{"formula": "NbNiB", "sg": "Cmcm", "case": "(130) surface plane, ISPIN = 1", "xc": "r2SCAN", "work function φ [eV]": 4.55}
{"formula": "SrFeO(BO3)", "sg": "P-6", "xc": "r²SCAN+U", "net magnetic moment μ [μB per atom]": 0.00}
{"formula": "Zr3Ir", "sg": "I-42m", "xc": "r2SCAN", "modulus of rigidity (G) [GPa]": 27, "Young's modulus [GPa]": 77}
{"formula": "LiRhB", "sg": "Fddd", "xc": "r2SCAN", "average volume per atom [Å3/atom]": 12.0}
{"formula": "CsNaCu6S4", "sg": "R3m", "xc": "r2SCAN", "average volume per atom [Å3/atom]": 26.2}
{"formula": "AgVF7", "sg": "Cmcm", "xc": "r²SCAN+U", "average volume per atom [Å3/atom]": 16.2}
{"formula": "Sr2FeTcO6", "sg": "C2/m", "xc": "r2SCAN", "average volume per atom [Å3/atom]": 12.4}
{"formula": "Cs2BeSiO4", "sg": "F-43m", "xc": "r²SCAN+rVV10", "modulus of rigidity (G) [GPa]": 66, "Young's modulus [GPa]": 165}
{"formula": "VWC2", "sg": "P63/mmc", "xc": "r2SCAN", "net magnetic moment μ [μB per atom]": 0.00}
{"formula": "K2LiAl3F12", "sg": "R-3m", "xc": "G0W0 with the Bethe-Salpeter equation (from r²SCAN)", "remark": "estimated for the indirect exciton, with the direct one at 10.46 eV", "computed optical gap E_opt from G_0W_0 plus the Bethe-Salpeter equation [eV]": 10.24}
{"formula": "Mg3NiN", "sg": "Pm-3m", "xc": "r2SCAN", "average volume per atom [Å3/atom]": 14.3}
{"formula": "Hg3F2", "sg": "Cmce", "xc": "HSE06", "computed E_gap [eV]": 1.53}
{"formula": "MgAg2Sn", "sg": "Pmma", "xc": "PBE", "ρ_calc [g/cm3]": 7.42, "decomposition energy ΔEd (compound minus competing phases) [meV/atom]": 23, "cohesive energy (E_coh) [eV per atom]": 2.55, "DOS at EF [per eV per atom]": 0.26}
{"formula": "Ti6TlBi", "sg": "Pm-3", "xc": "PBEsol", "net magnetic moment μ [μB per atom]": 0.00}
{"formula": "matlockite-type lead fluorobromide", "xc": "r²SCAN+rVV10", "ρ_calc [g/cm3]": 7.74, "decomposition energy ΔEd (compound minus competing phases) [meV/atom]": -44, "cohesive energy (E_coh) [eV per atom]": 3.71}
{"formula": "La2CeO5", "sg": "Pnma", "xc": "r2SCAN", "ρ_calc [g/cm3]": 7.12, "decomposition energy ΔEd (compound minus competing phases) [meV/atom]": 15, "cohesive energy (E_coh) [eV per atom]": 6.94}